DFT results

| Compound | Case | Functional | Remark | Normal component of the electric field within the film (negative if directed against the polarisation) [MV/cm] |
|---|---|---|---|---|
| shorted ferroelectric capacitor with P4mm PbZr0.5Ti0.5O3(001) meeting the terminal Ni plane of NiAl(001) at both interfaces | 16 cation planes thick, ending in (Zr,Ti)O2 below and PbO above, ordered alloy, CsCl-type NiAl strained to fit the film, abrupt single-domain model, polarized away from the top interface | RPBE on r²SCAN+rVV10 geometries | not checked against measurements; carriers spilled into the film in r2SCAN+rVV10, so barriers and fields reflect a pinned band edge, not the interface | -5.3 |
| short-circuited W(110)/Pca2_1-Hf0.5Zr0.5O2(001)/W(110) heterostructure | film of 8 cation layers, cation-ordered alloy, lattice-matched bcc W, sharp interfaces and one domain, cubic fluorite as the P = 0 reference, first metal plane of the top electrode made of Ta, P up, toward the top interface | RPBE on r²SCAN+rVV10 geometries | not checked against measurements | -0.4 |
| NiSi2(001)/Pca2_1-ZrO2(001)/NiSi2(001) junction in short circuit with Si termination of both electrodes | 8 cation layers thick, fluorite-type NiSi2 strained to match the film, abrupt interfaces, single domain, polarization relative to cubic fluorite | RPBE on r²SCAN+rVV10 geometries | not checked against measurements; the electrode is strained by up to 5.8%; an electrode reconstructed | -0.1 |
| short-circuited Mo(110)/Pca2_1-ZrO2(001)/Mo(110) heterostructure | 8 cation planes thick, bcc Mo strained to fit the film, abrupt single-domain model, polarization counted from cubic fluorite, with 1/2 F added for each outermost cation at its top interface, polarized away from the top interface | RPBE on r²SCAN+rVV10 geometries | not checked against measurements | -0.1 |
| shorted capacitor of wurtzite Al0.67Sc0.33N (0001) on Pt(111) and under Zr-ended ZrN(111) | 8 cation planes thick, ordered alloy with zigzag chains of the rarer cation, fcc Pt and rock-salt ZrN strained to fit the film, abrupt single-domain model, polarized toward the top interface | r²SCAN+rVV10 | not checked against measurements | -7.4 |
| Pt(111)/wz-AlN(0001)/Pt(111) heterostructure under short-circuit conditions | 8 cation planes thick, fcc Pt strained to fit the film, abrupt single-domain model, with 1/3 N removed for each outermost cation at its top interface, polarized toward the top interface | TASK on r²SCAN+rVV10 geometries | not checked against measurements; an electrode reconstructed | -13.4 |
| T-phase (P4mm) BaTiO3 (001) layer between two grounded Cr (001) contacts | 17 cation planes thick, ending in BaO, bcc Cr strained to fit the film, started as one domain, polarity named as it started | LDA on r²SCAN+rVV10 geometries | not checked against measurements; the film split into two opposed domains, so its polarization and field are only means; carriers spilled into the film in r2SCAN+rVV10, so barriers and fields reflect a pinned band edge, not the interface; rough, as the potential in the film isn't linear | 0.0 |
| short-circuited Mo(110)/Pca2_1-Hf0.5Zr0.5O2(001)/Mo(110) heterostructure | 8 cation planes thick, ordered alloy, bcc Mo strained to fit the film, single domain, polarization counted from cubic fluorite, with Si in place of all the outermost cations at its top interface, polarized away from the top interface | LDA on r²SCAN+rVV10 geometries | not checked against measurements | -1.5 |
| Mo(110)/wz-Al0.67Sc0.33N(0001)/Mo(110) heterostructure under short-circuit conditions | 8 cation planes thick, ordered alloy with zigzag chains of the rarer cation, bcc Mo strained to fit the film, single domain, with Mg in place of all the outermost cations at its top interface, polarized toward the top interface | RPBE on r²SCAN+rVV10 geometries | not checked against measurements; an interface reacted | 1.2 |
| a shorted capacitor of wurtzite AlN (0001) on Pt(111) and under Ti-ended TiN(111) | 8 cation planes thick, fcc Pt and rock-salt TiN strained to fit the film, abrupt single-domain model, polarized toward the top interface | r²SCAN+rVV10 | not checked against measurements; an electrode reconstructed | -5.1 |
| T-phase (P4mm) BaTiO3 (001) layer between two grounded Pt (001) contacts | 17 cation planes thick, ending in BaO, fcc Pt strained to fit the film, abrupt single-domain model, with Ca in place of all the outermost cations at its top interface, polarized away from the top interface, reached by spontaneous reversal from the opposite polarity | TASK on r²SCAN+rVV10 geometries | not checked against measurements | 0.8 |
| shorted FeCAP made of (001)-oriented Pca21 Hf0.5Zr0.5O2 and (111)-oriented, titanium-terminated TiN electrodes | 8-cation-plane film, ordered alloy, TiN (rock salt) strained in-plane to the film, abrupt interfaces, single domain, P referenced to cubic fluorite, Pt replacing the metal in the electrode's interfacial plane at the top interface, P pointing away from the top interface | r²SCAN+rVV10 | not checked against measurements; an electrode reconstructed; the film became distorted at an interface | -11.7 |
| a shorted capacitor of tetragonal (P4mm) KNbO3 (001) between Ir(001) electrodes | 16 cation planes thick, ending in NbO2 below and KO above, fcc Ir strained to fit the film, abrupt single-domain model, polarized toward the top interface, reached by spontaneous reversal from the opposite polarity | LDA on r²SCAN+rVV10 geometries | not checked against measurements; sensitive to the k-mesh; a band edge is near the Fermi level in r2SCAN+rVV10, so carriers may spill into the film | -0.9 |
| short-circuited Ru(0001)/Pca2_1-Hf0.5Zr0.5O2(001)/Ru(0001) heterostructure | hcp ruthenium strained onto a cation-ordered film of 8 cation planes, sharp-interface monodomain model, polarization relative to the cubic CaF₂-type structure | LDA on r²SCAN+rVV10 geometries | not checked against measurements; the electrode is strained by up to 5.9% | 2.5 |
| Ni(111)/wz-Al0.75Y0.25N(0001)/Ni(111) heterostructure under short-circuit conditions | 8 cation layers thick, ordered alloy with minority cations in zigzag chains, fcc Ni strained to match the film, abrupt interfaces, single domain | r²SCAN+rVV10 | not checked against measurements | 2.3 |
| Pt(111)/wz-Al0.67Sc0.33N(0001)/Pt(111) heterostructure under short-circuit conditions | 8 cation planes thick, ordered alloy with zigzag chains of the rarer cation, fcc Pt strained to fit the film, single domain, with 1/3 F added for each outermost cation at its top interface, polarized toward the top interface | r²SCAN+rVV10 | not checked against measurements | -4.6 |
| Rh(111)/wz-Al0.86B0.14N(0001)/Rh(111) heterostructure under short-circuit conditions | 8 cation layers thick, ordered alloy with minority cations in zigzag chains, fcc Rh strained to match the film, abrupt interfaces, single domain | TASK on r²SCAN+rVV10 geometries | not checked against measurements | -5.8 |
| short-circuited Cu(111)/Pca2_1-ZrO2(001)/Cu(111) heterostructure | single-domain film of 8 cation layers, sharp interfaces, fcc Cu electrodes strained to the film lattice, P relative to cubic fluorite | r²SCAN+rVV10 | not checked against measurements | 4.1 |
| shorted capacitor of tetragonal (P4mm) BaTiO3 (001) on SrO-ended SrRuO3(001) and under TiN(001) | 17 cation planes thick, ending in TiO2, cubic perovskite SrRuO3 and rock-salt TiN strained to fit the film, abrupt single-domain model, polarized away from the top interface, reached by spontaneous reversal from the opposite polarity | LDA on r²SCAN+rVV10 geometries | not checked against measurements; the top electrode is strained by up to 6.1%; sensitive to spin; carriers spilled into the film in r2SCAN+rVV10, so barriers and fields reflect a pinned band edge, not the interface | 0.0 |
| short-circuited Ru(0001)/Pca2_1-HfO2(111)/Ru(0001) heterostructure | 6 cation planes thick, hcp Ru strained to fit the film, abrupt single-domain model, polarization counted from cubic fluorite, with 1/2 O added for each outermost cation at its top interface, polarized away from the top interface | RPBE on r²SCAN+rVV10 geometries | not checked against measurements | -2.1 |
| a shorted capacitor of tetragonal (P4mm) KNbO3 (001) between Ir-ended IrAl(001) electrodes | 16 cation planes thick, ending in NbO2 below and KO above, CsCl-type IrAl strained to fit the film, abrupt single-domain model, polarized toward the top interface | LDA on r²SCAN+rVV10 geometries | not checked against measurements; the electrode is strained by up to 6.1%; sensitive to the k-mesh; carriers spilled into the film in r2SCAN+rVV10, so barriers and fields reflect a pinned band edge, not the interface | -1.2 |
| short-circuited Ru(0001)/wurtzite AlN(0001)/Ru(0001) capacitor | 8 cation planes thick, hcp Ru strained to fit the film, abrupt single-domain model, with 1/3 H added for each outermost cation at its top interface, polarized toward the top interface | RPBE on r²SCAN+rVV10 geometries | not checked against measurements | 0.8 |
| T-phase (P4mm) PbZr0.5Ti0.5O3 (001) layer between two grounded Ni (001) contacts | 16 cation planes thick, ending in (Zr,Ti)O2 below and PbO above, ordered alloy, fcc Ni strained to fit the film, single domain, polarized toward the top interface | r²SCAN+rVV10 | not checked against measurements | -1.4 |
| short-circuited IrAl(110)/Hf0.5Zr0.5O2(001)/IrAl(110) capacitor with a ferroelectric Pca2_1 film | thickness = 8 cation planes, ordered alloy configuration, misfit strain applied to the CsCl-type IrAl electrodes, abrupt interfaces and a single domain assumed, polarization w.r.t. nonpolar cubic fluorite | TASK on r²SCAN+rVV10 geometries | not checked against measurements | 1.6 |